CaCu4Ga in P-6m2 by r2SCAN meta-GGA => density 6.59 g/cc, formation energy with respect to competing phases -1 meV atom⁻¹, cohesive energy E$_c$ 3.63 eV atom⁻¹, electronic density of states at the Fermi level N(E$_F$) 0.34 per eV per atom
chalcopyrite ZnSiAs$_2$ by PBEsol, with HSE06's band energies => percentage of n-type resistivity due to acoustic-phonon scattering, rounded to the nearest 5% 15 %, electron momentum relaxation time 92 fs, mobility of electrons along the most favourable axis, calculated with full matrix elements 550 cm² V⁻¹ s⁻¹, absolute value of the Seebeck coefficient S at n = 10¹⁸ cm⁻³ (n-type, same model) 400 μV K⁻¹, DOS effective mass m*$_d$ of electrons with HSE06 band energies 0.55 m_0, μ$_e$ ⊥ c (tetragonal, trigonal or hexagonal) 550 cm² V⁻¹ s⁻¹
InNaTe$_2$ in I4/mcm, tetragonal by HSE06 hybrid DFT => heat of formation -0.71 eV atom⁻¹
Sn$_2$Ni$_6$Sb in I4mm, tetragonal by r²SCAN+rVV10 => atomic volume 14.5 Å3/atom
HfSc$_2$N$_3$ in Immm, orthorhombic by r²SCAN, for the best-conducting or the mean polarisation => lowest plasmon energy ħω_p (highest-conductivity or averaged polarization) 2.11 eV
Cd$_2$MgO$_3$ in P$\bar{3}$m1, trigonal by HSE06 hybrid DFT => atomic volume 11.8 Å3/atom
LiVO3 in R-3 by strained cells' stresses (r²SCAN) => longitudinal elastic modulus (AMSET input) 175 GPa
In$_2$NiCa in Cmcm, orthorhombic by r2SCAN meta-GGA => atomic volume 21.0 Å3/atom